- ScTlTe2 in R-3m, #166, arsenic at the tellurium position, on 1 of 14 sublattice sites: PET-MAD-S 1.6 (machine-learned potential) substitution energy 1.15 eV
- tritin tetroxide in P21/c, #14, bromine at the oxygen position (site 1 of 2), on 1 of 16 sublattice sites: DFT (LDA) (remark: doubtful: it includes the strain energy of another functional's geometry) substitution energy 4.12 eV
- Zr3NbTe8 in R-3m, #166, antimony at the niobium position, on 1 of 4 sublattice sites: r²SCAN+D3(BJ) substitution energy 1.43 eV
- Cu2ZnGeTe4 in I-4, #82, vanadium at the copper position (site 2 of 2), on 1 of 8 sublattice sites: DFT (r2SCAN) substitution energy 0.56 eV